Formula & Symmetry & Case & Functional & Remark & Result \\
\hline
Cu$_5$Pt$_5$Y$_2$ & Pmmm, no. 47 & neutral Y antisite on the Pt site (YPt) (next to 4 Cu, 5 Pt and 3 Y), 24-atom supercell, elemental reference states & SevenNet-0 (machine-learned potential) & - & ΔE$_f$ 0.3 eV \\
BaInPd(010) & C2/m, no. 12 & d$_{slab}$ = 7.1 Å & r2SCAN & - & electronic DOS in a window of about ±0.2 eV centered on the Fermi energy 0.532 states/eV per atom \\
CsZn2BO3Cl2 & R32 & neutral B interstitial, 36-atom cell & HISS & doubtful & calculated maximum bandgap in the neighbourhood of the Fermi energy 2.623 eV \\
Ba$_2$Ca$_3$Sr$_2$(100) & P$\bar{1}$, no. 2 & d$_{slab}$ = 7.7 Å & HSE06 & doubtful: it includes the strain energy of another functional's geometry & surface energy σ 0.4 J/m² \\
Ga$_2$Ge$_4$La$_3$ & C2/m, no. 12 & - & r2SCAN & - & lattice constant a 11.70 Å; lattice constant b 4.262 Å; unit-cell parameter c 8.647 Å; density 6.563 g/cm³; mean distance to the closest neighbouring atom 2.726 Å; β (conventional cell) 96.33 deg \\
GaSe & P-6m2 & Sn substituting for Se (site 1 of 2), 1 in 16 & rVV10 & doubtful & substitution energy E$_{sub}$ 2.5 eV \\
Hf$_6$La$_7$Y & Amm2, no. 38 & - & HSE06 & - & formation enthalpy 0.2 eV per atom \\
Nb$_2$Si$_2$V & P4/mbm, no. 127 & - & PET-OMat-S (machine-learned potential) & - & frequency of the lowest Γ-point optical mode (negative values denote imaginary frequencies) 107.1 cm^-1 \\